{"formula": "interstitial O atom in the vicinity of the a-ZrO₂/a-Al₂O₃ interface", "case": "1.2 Å into amorphous Al₂O₃ from interface 2, bonded to 1 Al + 1 O + 1 Zr at charge 0 and to 2 Al + 1 Zr at charge -2", "xc": "HISS", "remark": "one site in one model; a metastable level in HSE06; the defect moves or rebonds away from this site; not converged with the cell's size; its depth differs with its charge; the same calculation in HSE06 missed its lab check", "trap energy ET − EV for the -1/-2 transition, with respect to the a-ZrO₂ valence band [eV]": 2.14}